Simulation summary

1. SrCa2Rh (space group Cmcm): DFT (r2SCAN) width of the hyperbolic region 0.00 eV, average interband contribution to Im(ε) in the 800–2500 nm range 26
2. ZnIrLa2C (space group P4/mmm, no. 123): DFT (r2SCAN) Fermi-level density of states 0.59 per eV per atom
3. InZn5Ca6 (space group Cmmm, no. 65): DFT (r2SCAN) absorptive part of the interband relative permittivity at 0.5 eV 73, absorptive part of the interband relative permittivity at 0.75 eV 24, absorptive part of the interband relative permittivity at 1 eV 11, absorptive part of the interband relative permittivity at 1.25 eV 7.4, absorptive part of the interband relative permittivity at 1.5 eV 5.7, absorptive part of the interband relative permittivity at 2 eV 10
4. C3H5F5N2O2V2 (space group P21): r2SCAN+rVV10 shifted to the HSE06 gap direct absorption edge (α = 1 μm⁻¹) 4.46 eV, calculated absorption edge offset above E_g 0.08 eV, direct absorption edge (α = 10 μm⁻¹) 7.37 eV, direct contribution to the absorption coefficient at 589 nm 0.00 per μm, ideal solar cell efficiency η (thickness L = 0.5 μm, direct absorption) 0.0 %
5. ordered HfSb0.5As0.25P0.25 (space group P-3m1, no. 164): DFT (r2SCAN) shortest Hf–P distance 2.58 Å, shortest Hf–As distance 2.65 Å, shortest Hf–Sb distance 2.91 Å
6. RhAsO4 (space group Cmmm, no. 65): DFT (r2SCAN) Fermi-level density of states 0.077 per eV per atom
7. Pd6HfY (space group P4/mmm, no. 123): DFT (r2SCAN) DOS at the Fermi level (SOC included) 0.20 per eV per atom
8. CuFeIO6 (space group Pc): r2SCAN shifted to the HSE06 gap refractive index extrapolated to infinite wavelength 2.33, ε_∞ 5.43, refractive index at a wavelength of 589 nm 2.51, static electronic birefringence 0.056, Δn at 589 nm 0.038, Abbe value 6.8
9. ordered LiBr0.75Cl0.25 (space group Pmn21, no. 31): hybrid DFT (HSE06) calculated band gap E_g 6.35 eV
10. AuYLaSi3 (space group Fmmm, no. 69): DFT (r2SCAN) formation enthalpy -0.87 eV/atom
11. ZnAgF4 (space group P21/c, no. 14): DFT (r2SCAN) largest spin magnetic moment in an atom-centered sphere 0.55 μ_B, min E(other magnetic orders) − min E(altermagnetic orders) -4.2 meV per magnetic atom
12. AlIn2Ag4 (space group Cm, no. 8): DFT (r2SCAN) bulk modulus B_0 80 GPa